PBE run on NiCu(110) surface (No. 221), slab thickness = 10.0 Å finished: magnetic moment per atom = 0.14 μB/atom
PBEsol run on YLu3O6 (R3) finished: crystal density = 8.175 g cm⁻³, average nearest-neighbour interatomic distance = 2.189 Å, unit-cell parameter a = 5.708 Å, lattice constant c = 15.33 Å, average distance between Lu and its 6 nearest neighbours = 2.234 Å
PBE run on MgCdZn4S4Se2 (C222) finished: formation energy = -0.83 eV/atom
r2SCAN run on In2GeSiO7 (No. 8), Hg_In center, 1 out of 8 finished: theoretical width of the largest electronic gap close to EF = 2.179 eV, theoretical energy separation between the highest filled and lowest empty states = 0.258 eV